{"formula": "rutile O₂Sn", "xc": "the study of doping limits (r2SCAN+rVV10, against HSE06's band edges)", "E_F − E_V at the p-type doping limit [eV]": 0.47, "n-type Fermi-level pinning position below the conduction band edge [eV]": -2.51}
{"formula": "Ag₂GeRaS₄", "sg": "I4̄2m", "case": "(001) surface plane", "xc": "r2SCAN", "specific surface energy [J/m2]": 0.34}
{"formula": "SrLaAuSi3", "sg": "Fmmm", "case": "(111) surface", "xc": "r2SCAN", "electron work function [eV]": 3.58}
{"formula": "Ge₂NbTi₂", "sg": "P4/mbm", "case": "(211) surface plane", "xc": "r2SCAN", "molecular H₂ adsorption energy (DFT, r2SCAN) [eV]": -0.46}
{"formula": "Mn₂NbPd₉", "sg": "P4/mmm", "xc": "r2SCAN", "compression modulus [GPa]": 173}
{"formula": "BiLa₃O₆", "sg": "I2₁3", "xc": "HSE06", "computed energy gap [eV]": 3.79}
{"formula": "Heusler Ag₂InY", "xc": "r2SCAN+rVV10", "shear modulus μ [GPa]": 30, "Young's modulus [GPa]": 80}
{"formula": "Pb8Sn7TaTe16", "sg": "Cm", "case": "(021) surface", "xc": "r2SCAN+rVV10", "specific surface energy [J/m2]": 0.34}
{"formula": "O₆Ta₃Ti", "sg": "R3̄", "xc": "HSE06", "computed smallest direct band-gap energy E_g,dir [eV]": 1.37, "computed band gap with SOC [eV]": 1.26}
{"formula": "S₄SeZn₅", "sg": "I4̄m2", "xc": "r2SCAN+rVV10", "elongation of the equilibrium crystal habit": 1, "flatness of the Wulff construction": 1.01, "surface area fraction of the dominant form on the equilibrium crystal shape [%]": 66, "Wulff-averaged surface energy [J/m2]": 0.65, "formation energy of a 5 nm nanoparticle [eV per atom]": -0.831, "Wulff crystal sphericity": 0.91}
{"formula": "HfTiZnN", "sg": "Cmcm", "xc": "RPA on RPBE's orbitals, for r2SCAN's lowest face", "surface formation energy calculated within the random-phase approximation (RPA) [J/m2]": 1.79}
{"formula": "BaMg2O3", "sg": "P-3m1", "case": "(10-10) surface", "xc": "r2SCAN", "remark": "perhaps lowered by a distortion", "specific surface energy [J/m2]": 0.23}
{"formula": "PrHfSbO6", "sg": "P312", "xc": "HSE06", "remark": "4f levels left out", "computed smallest direct band-gap energy E_g,dir [eV]": 5.33, "computed band gap with SOC [eV]": 5.17}
{"formula": "Cu2HgSiTe3S", "sg": "Cm", "case": "interstitial Na", "xc": "a hydrogen-like model (on r2SCAN+rVV10's band mass)", "remark": "a hydrogen-like estimate", "depth of the donor charge transition level from the CBM [eV]": 0.01, "trap depth of the deepest defect level, relative to the nearest band edge [eV]": 0.01}
{"formula": "double perovskite Ca₃O₆Te", "xc": "r2SCAN+rVV10", "electron polaron level below the CBM [eV]": 2.52, "electron self-trapping energy [eV]": 0.98, "energy gain from electron self-localization on a metal or metalloid atom [eV]": 0.98}
{"formula": "Mg4HfTi5O16", "sg": "Cm", "xc": "r2SCANh", "formation energy from the elements [eV per atom]": -3.27}